Computed values

Formula & Case & Functional & Remark & Result \\
\hline
WCl6 adsorbed on bare CoSi2(111), ending in a Si-Co-Si trilayer & coverage 0.91 per nm², intact & rev-vdW-DF2 & at best metastable, as a reacted form is lower in r2SCAN+rVV10 & shortest interfacial Cl-Si bond, adsorbate Cl to substrate Si 2.28 Å \\
Cl adatom on Ni/Si-terminated NiSi(111) at an initial O coverage of 10.4 nm⁻² & 1.16 nm² cell & rev-vdW-DF2 & the surface itself rearranges; the layer rearranges into a lower form than its reference; an adsorbed state may be short-lived; the layer has a lower arrangement that the search missed; the search may have missed a lower arrangement of the layer; may include a further rebuilding of the surface & nearest-neighbour Cl_ads–Si_surf distance 2.07 Å \\
atomic Cl adsorbed on Si0.5Ge0.5(100)-(2×1), with one Cl on each dimer atom & coverage 0.82 per nm² & r2SCAN+rVV10 & distant slab atoms move, so it may depend on the cell's size; one random arrangement of the alloy; a bond of the surface opens & shortest interfacial Cl-Si bond, adsorbate Cl to substrate Si 2.06 Å \\
Cl adatom on Si-terminated tetragonal MoSi$_2$(112) & - & rev-vdW-DF2 & - & nearest-neighbour Cl_ads–Si_surf distance 2.11 Å \\